monoclinic hafnium dioxide (space group P2_1/c, #14), As_{O} defect, O site, CN = 3 (Hf), d_avg = 2.08 Å, M = 0 μB (q = +7), 1 μB (q = +6) | HISS (remark: it has rearranged away from the named sites; one charge is never the lowest (negative U); an unsure charge correction; such values missed their lab check) | vertical emission energy for radiative electron capture at charge state +7: 1.31 eV | vertical optical transition energy for electron ionization at q = +6: 6.31 eV